Computed values

[r²SCAN] low-density amorphous structure of InGaZnO4 at 5.24 grams per cubic centimetre, O atom (bonded to 2 In, 1 Ga and 1 Zn; 2.84 Å from the defect) at interstitial H (charge -1; as H on metal; nearest metals Ga at 1.6 Å, In at 2.0 Å, Ga at 2.9 Å, Ga at 3.1 Å and Ga at 3.1 Å) (remark: such values missed their lab check; a learned potential made the glass; usually not the lowest form at this charge): quadrupole coupling C_Q of ¹⁷O = 2.18 MHz, field-gradient asymmetry η = 0.65